We ran DFT-LDA on MgCdSe2 (space group P4/mmm) and found that its density of states within about 0.2 eV of the Fermi level is 0.171 states/eV per atom and its mean Fermi velocity is 3.574 10⁵ m/s.
We ran DFT (PBEsol) on rhombohedral MnTeS₂ (space group R3̄m, No. 166) ((0001) biaxial strain, ε = +1%) and found that its density of states within about 0.2 eV of the Fermi level is 0.734 states/eV per atom, its mean Fermi velocity is 3.701 10⁵ m/s, its spin polarisation near the Fermi level is -40.56 %, its largest spin moment on one atom is 2.091 μB, its magnetocrystalline anisotropy per volume (positive for an easy axis) is -1.133 MJ/m³ and its orbital moment of the most magnetic element is 0.010 μB.
We ran r2SCAN meta-GGA on BaMgAu (space group P-62m) (+3% uniaxial strain along [11-20]) (remark: doubtful: the cells may differ in a second way, such as a distortion that only some of them made, so their differences needn't come from the stated change) and found that its density of states within about 0.2 eV of the Fermi level is 0.701 states/eV per atom.
We ran DFT-LDA on monoclinic magnesium nickel silicide (Mg₂Ni₂Si₃) (space group C2/m, No. 12) and found that its density of states within about 0.2 eV of the Fermi level is 0.295 states/eV per atom.
We ran DFT-LDA on cubic Pd₃In intermetallic (space group Pm3̄m, No. 221) and found that its density of states within about 0.2 eV of the Fermi level is 0.808 states/eV per atom, its mean Fermi velocity is 3.619 10⁵ m/s, its shear modulus (Hill average) is 50.62 GPa, its Young's modulus (Hill average) is 139.6 GPa, its elastic constant C11 is 224.8 GPa and its elastic constant C12 is 174.4 GPa.
When rhombohedral barium palladium gallium arsenide (Ba₂Pd₆GaAs) (space group R3̄m, No. 166) (uniaxial strain ∥ [0001]: -0.5%) is calculated with DFT (PBEsol) (remark: doubtful: the average over energy may be far from the value at the Fermi level itself, and can even change the other way), the density of states within about 0.2 eV of the Fermi level is 0.319 states/eV per atom.
When tetragonal cadmium indium antimonide (Cd₆InSb) (space group I4/mmm, No. 139) (at the lattice parameters of Au₆InSb) is calculated with OFR2 (remark: doubtful), the density of states within about 0.2 eV of the Fermi level is 0.401 states/eV per atom.
We ran HSE06 hybrid DFT on rhombohedral Ti₄IrNi₃ intermetallic (space group R3̄m, No. 166) ((0001) biaxial strain, ε = -0.8%) and found that its density of states within about 0.2 eV of the Fermi level is 0.703 states/eV per atom, its energy relative to the unstrained cell is 1.243 meV/atom and its mean in-plane stress, positive in tension is -1.953 GPa.
We ran DFT (PBEsol) on orthorhombic tin silicide (SnSi₂) (space group Imma, No. 74) and found that its density of states within about 0.2 eV of the Fermi level is 0.427 states/eV per atom.
We ran DFT-LDA on Cu8Ga (space group I4/mmm) and found that its density of states within about 0.2 eV of the Fermi level is 0.324 states/eV per atom.
We ran r2SCAN meta-GGA on tetragonal PdGe₃P₄ (space group I4̄2m, No. 121) and found that its density of states within about 0.2 eV of the Fermi level is 0.032 states/eV per atom.
We ran r2SCAN meta-GGA on cubic AlNb₂Mo intermetallic (space group Fm3̄m, No. 225) and found that its density of states within about 0.2 eV of the Fermi level is 1.035 states/eV per atom, its mean Fermi velocity is 3.120 10⁵ m/s and its energy relative to the Immm structure is 39.97 meV/atom.
When rhombohedral titanium iron telluride (Ti₃FeTe₆) (space group R3̄, No. 148) is calculated with vdW-DF-cx, the density of states within about 0.2 eV of the Fermi level is 0.728 states/eV per atom.
We ran r2SCAN meta-GGA on Cu3Co (space group Immm) and found that its density of states within about 0.2 eV of the Fermi level is 0.441 states/eV per atom, its mean Fermi velocity is 5.067 10⁵ m/s, its spin polarisation near the Fermi level is -35.28 % and its largest spin moment on one atom is 1.943 μB.
When monoclinic Mg₄AuCu₂Al intermetallic (space group C2/m, No. 12) is calculated with r2SCAN meta-GGA, the density of states within about 0.2 eV of the Fermi level is 0.266 states/eV per atom.
When orthorhombic Ti₂BN (space group Cmcm, No. 63) (uniaxial strain ∥ [010]: +1.5%) is calculated with AM05, the density of states within about 0.2 eV of the Fermi level is 0.370 states/eV per atom.
When rhombohedral cadmium silver arsenide (CdAg₄As₂) (space group R3̄m, No. 166) (at the lattice parameters of MgAg₄As₂) is calculated with DFT (PBEsol), the density of states within about 0.2 eV of the Fermi level is 0.216 states/eV per atom.
When hexagonal Ti₃Pd₂PtIn₃ intermetallic (space group P6̄2m, No. 189) is calculated with TASK, the density of states within about 0.2 eV of the Fermi level is 0.365 states/eV per atom, the spin polarisation near the Fermi level is 27.40 % and the largest spin moment on one atom is 0.679 μB.
When monoclinic La₃Zn₄Sn₂ intermetallic (space group C2/m, No. 12) is calculated with WC, the density of states within about 0.2 eV of the Fermi level is 0.617 states/eV per atom.
When Ba2V2O5 (space group P4/mmm) is calculated with r²SCAN-L, the density of states within about 0.2 eV of the Fermi level is 0.457 states/eV per atom.
When trigonal yttrium scandium gold silicide (YScAu₂Si₂) (space group P3m1, No. 156) (at a pressure of 8 GPa) is calculated with r2SCAN meta-GGA, the density of states within about 0.2 eV of the Fermi level is 0.402 states/eV per atom.
When orthorhombic ordered Ta₀.₅Nb₀.₅Pd₂ (space group Cmmm, No. 65) ((001) biaxial strain, ε = +2%) is calculated with HSE06 hybrid DFT, the density of states within about 0.2 eV of the Fermi level is 0.358 states/eV per atom, the energy relative to the unstrained cell is 15.97 meV/atom and the mean in-plane stress, positive in tension is 7.684 GPa.
When orthorhombic TaWCo₃Al₃ intermetallic (space group Pmm2, No. 25) is calculated with r2SCAN meta-GGA, the density of states within about 0.2 eV of the Fermi level is 0.471 states/eV per atom, the spin polarisation near the Fermi level is 8.26 % and the largest spin moment on one atom is 1.839 μB.
When orthorhombic NbW₂Pt₂Al₄ intermetallic (space group C222, No. 21) (at a pressure of 4 GPa) is calculated with r²SCAN+SOC, the density of states within about 0.2 eV of the Fermi level is 0.653 states/eV per atom.